hexagonal LiSrBi in P6₃/mmc, no. 194 by HSE06 → calculated least direct gap 1.18 eV
tetragonal Na₂TiN₂ in I4̄2d, no. 122 by HSE06 → calculated least direct gap 3.13 eV, density 3.02 g/cm³, energy above competing phases 36 meV/atom
trigonal Mg₃FeO₄(OH) in P3̄m1, no. 164 by r2SCAN+rVV10 → calculated least direct gap 1.68 eV
hexagonal Li₆CuAsS₂ in P6₃/mmc, no. 194 by HSE06 → calculated least direct gap 1.65 eV
tetragonal TlAgS in P4/nmm, no. 129 by HSE06 → calculated least direct gap 1.43 eV
cubic lithium indium sulfide (LiInS₂) in Fd3̄m, no. 227 by r2SCAN → calculated least direct gap 2.31 eV [experiment: LiInS2 (Pna21): band gap = 3.59 eV (298 K)]
Rb2PdAu2(CN)4 in P-1 by r2SCANh → calculated least direct gap 2.52 eV, calculated band gap with spin-orbit coupling 2.42 eV, density 4.82 g/cm³, energy above competing phases 233 meV/atom
monoclinic Ag₂SeS₄ in C2, no. 5 by PBE → calculated least direct gap 1.19 eV
monoclinic KBa₂IO₆ in P2₁/c, no. 14 by r2SCAN → calculated least direct gap 3.78 eV
olivine-type LiScSiO₄ by HSE06 → calculated least direct gap 6.66 eV, density 3.20 g/cm³, energy above competing phases -12 meV/atom
hexagonal Rb₂KTlTe₄ in P6̄m2, no. 187 by HSE06 → calculated least direct gap 1.42 eV
rhombohedral thallium(I) hexafluorophosphate (TlPF₆) in R3̄m, no. 166 by r2SCAN0 → calculated least direct gap 8.56 eV, density 4.81 g/cm³, energy above competing phases -155 meV/atom [experiment: TlPF6 (phase not stated): density = 4.6 g/cm³ (298 K)]
cubic Sr₃IrI₃ in I4₁32, no. 214 by HSE06 → calculated least direct gap 2.08 eV
monoclinic CsKAgSb in P2₁/m, no. 11 by HSE06 → calculated least direct gap 1.63 eV
monoclinic Cs₂KYBr₆ in C2/c, no. 15 by HSE06 → calculated least direct gap 5.58 eV
BaNiSiO4 in Pna21 by r2SCAN+U → calculated least direct gap 3.41 eV
rhombohedral Li₆BN₃ in R3̄m, no. 166 by HSE06 → calculated least direct gap 1.69 eV, density 1.66 g/cm³, energy above competing phases 69 meV/atom
RbLaSe2 in R-3m by r2SCAN+rVV10 → calculated least direct gap 2.89 eV
monoclinic GaAlTe₃ in Cm, no. 8 by HSE06 → calculated least direct gap 1.22 eV
Ra2AcTaO6 in I4/m by HSE06 → calculated least direct gap 5.15 eV
monoclinic Lu₂ZnZrO₆ in P2₁/c, no. 14 by HSE06 → calculated least direct gap 6.00 eV, density 8.19 g/cm³, energy above competing phases 92 meV/atom
CsTlLu2Se4 in P2/m by HSEsol → calculated least direct gap 2.57 eV, density 7.23 g/cm³, energy above competing phases 11 meV/atom
C5H7S2Cl in P21/m by r2SCAN+D4 → calculated least direct gap 2.63 eV
monoclinic K₂ThO₃ in C2/m, no. 12 by HSE06 → calculated least direct gap 5.27 eV